First-principles data

According to HSE06 on r2SCAN geometries, interstitial F at the Frank partial of vacancy type in Si (Fd3̄m, no. 227) (Burgers vector 1/3⟨111⟩, line along ⟨110⟩, fault plane (111), core structure: 5/7 ring, with every atom fourfold, one defect per 15.4 Å of line) (remark: the same calculation in r2SCAN missed its lab check) has a binding energy to the dislocation in charge state +1 (positive = attractive) of 1.21 eV and a binding energy to the dislocation in charge state -1 (positive = attractive) of 1.24 eV. At the ωB97X-D3(BJ) level, the gas-phase adduct of Al(CH₃)₃ with CH₃SH preceding protonolysis to Al(CH₃S)(CH₃)₂ and CH₄ (multiplicity = 1) shows a distance between the H and C atoms that become bonded in the reaction of 3.26 angstrom and a hydrogen-carbon bond order from Mayer analysis for the bond that the reaction forms of 0.00.